In3Cu3SiSe8 (space group P-4) / r²SCAN+rVV10 / magnetic moment 0.00 Bohr magnetons per atom
AuPdCs2O4 (space group Amm2) / r2SCAN (remark: the magnetic order is undecided) / magnetic moment 0.12 Bohr magnetons per atom
MnVO3 (space group R-3) / r2SCAN / magnetic moment 0.00 Bohr magnetons per atom
PdSeS (space group P2_12_12_1) / rev-vdW-DF2 / magnetic moment 0.00 Bohr magnetons per atom
BiPtNa2 (space group P6_3/mmc) / r2SCAN / magnetic moment 0.00 Bohr magnetons per atom
InMn3C (space group Pm-3m) / r2SCAN (remark: the magnetic order is undecided) / magnetic moment 0.00 Bohr magnetons per atom
AlLa2As (space group Cmcm) / r2SCAN / magnetic moment 0.00 Bohr magnetons per atom
VMnCuO6 (space group P2_1/m) / r²SCAN+U (remark: the magnetic order is undecided) / magnetic moment 0.33 Bohr magnetons per atom
NaCuNb2S4 (space group P3m1) / r2SCAN / magnetic moment 0.00 Bohr magnetons per atom
Ni3Mn2MgSi3 (space group Pnma) / r2SCAN / magnetic moment 0.68 Bohr magnetons per atom
CrNiKF6 (space group Imma) / r²SCAN+U+rVV10 / magnetic moment 0.11 Bohr magnetons per atom
SnLu2CaO6 (space group P-1) / PBE / magnetic moment 0.00 Bohr magnetons per atom
NiKO2 (space group P3_121) / r²SCAN+U / magnetic moment 0.00 Bohr magnetons per atom
BiThTe2 (space group C2/m) / r²SCAN+rVV10 / magnetic moment 0.00 Bohr magnetons per atom
lead tin fluoride (space group P4/mmm) / r2SCAN / magnetic moment 0.00 Bohr magnetons per atom
Co4LuB (space group P6/mmm) / PBE / magnetic moment 0.62 Bohr magnetons per atom; vs measured: saturation moment per atom = 0.357 μB